Computed values

r2SCAN meta-GGA run on amorphous InGaZnO4 generated with a cooling rate of 270 K/ps, O atom (bonded to 1 In, 1 Ga and 1 Zn; 3.67 Å from the defect) at an O vacancy holding one H (charge +1; as H on metal; the missing O was bonded to 2 In and 2 Zn; nearest metals In at 1.9 Å, In at 2.4 Å, Zn at 2.8 Å, Zn at 2.8 Å and Zn at 3.0 Å) (remark: not checked against measurements; a learned potential made the glass; without the cell's charged background, about 0.2 eV higher per unit of positive charge; with the core hole its sign may differ) finished: ΔE_B(O 1s, initial state) with respect to the pristine-film O average = 0.35 eV, ΔE_B(O 1s, initial state) with respect to the same site in the defect-free cell = 0.37 eV
r2SCAN meta-GGA run on amorphous oxide of In and Ga in the atomic ratio 1:5, O atom (bonded to 1 In and 2 Ga; 3.36 Å from the defect) at interstitial H (charge -1; as H on metal; nearest metals Ga at 1.5 Å, Ga at 2.8 Å, Ga at 3.1 Å, Ga at 3.3 Å and In at 3.4 Å) (remark: not checked against measurements; a learned potential made the glass; usually not the lowest form at this charge; without the cell's charged background, about 0.2 eV higher per unit of positive charge; with the core hole its sign may differ) finished: ΔE_B(O 1s, initial state) with respect to the pristine-film O average = -0.35 eV, ΔE_B(O 1s, initial state) with respect to the same site in the defect-free cell = -0.10 eV
r2SCAN meta-GGA run on amorphous indium gallium zinc oxide with an atomic ratio of In:Ga:Zn = 2:1:1, O atom (bonded to 1 In, 1 Ga and 1 Zn; 3.54 Å from the defect) at interstitial H (charge +1; as a hydroxyl; nearest metals Zn at 2.4 Å, Ga at 2.5 Å, In at 2.6 Å, In at 2.7 Å and In at 2.7 Å) (remark: not checked against measurements; a learned potential made the glass; without the cell's charged background, about 0.2 eV higher per unit of positive charge; with the core hole its sign may differ) finished: ΔE_B(O 1s, initial state) with respect to the pristine-film O average = -0.05 eV, ΔE_B(O 1s, initial state) with respect to the same site in the defect-free cell = 0.29 eV
r2SCAN meta-GGA run on amorphous In-Ga-Zn oxide (In:Ga:Zn = 1:1:2), O atom (bonded to 2 In and 1 Ga; 3.50 Å from the defect) at interstitial H (charge +1; as a hydroxyl; nearest metals Zn at 2.3 Å, Ga at 2.4 Å, Ga at 2.7 Å, Zn at 2.9 Å and Zn at 3.1 Å) (remark: not checked against measurements; a learned potential made the glass; includes a lasting rearrangement of the glass; without the cell's charged background, about 0.2 eV higher per unit of positive charge; with the core hole its sign may differ) finished: ΔE_B(O 1s, initial state) with respect to the pristine-film O average = 0.44 eV, ΔE_B(O 1s, initial state) with respect to the same site in the defect-free cell = 0.38 eV
PBEsol on HSE06 geometries run on non-crystalline HfO2 layer over a non-crystalline InGaZn4O7 underlayer, model's only O atom bonded to two Hf in the amorphous HfO2 in a stack (remark: atoms' shifts narrowly missed their lab check; one small model of the interface; includes this model's interface dipole) finished: initial-state XPS shift of the O 1s line relative to its mean position within the amorphous InGaZn4O7 = -1.49 eV
r2SCAN meta-GGA run on amorphous In-Ga-Zn oxide (In:Ga:Zn = 1:2:1), O atom (neighbours Ga at 1.89 Å (which has 4 O), Zn at 2.06 Å (4 O), In at 2.11 Å (5 O), In at 2.54 Å (6 O); 3.25 Å from the defect) at interstitial H (charge -1; as H on metal; nearest metals Zn at 1.5 Å, Ga at 2.1 Å, In at 3.3 Å, Zn at 3.4 Å and Ga at 3.5 Å) (remark: not checked against measurements; a learned potential made the glass; usually not the lowest form at this charge; includes a lasting rearrangement of the glass; without the cell's charged background, about 0.2 eV higher per unit of positive charge; with the core hole its sign may differ) finished: ΔE_B(O 1s, initial state) with respect to the pristine-film O average = 0.10 eV, ΔE_B(O 1s, initial state) with respect to the same site in the defect-free cell = 0.53 eV
r2SCAN meta-GGA run on amorphous indium gallium zinc oxide with an atomic ratio of In:Ga:Zn = 5:1:3, O atom (neighbours In at 2.10 Å (which has 5 O), In at 2.11 Å (6 O), In at 2.15 Å (6 O)), defect-free, melt-quenched sample 1 (remark: not checked against measurements; a learned potential made the glass) finished: ΔE_B(O 1s, initial state) with respect to the pristine-film O average = -0.54 eV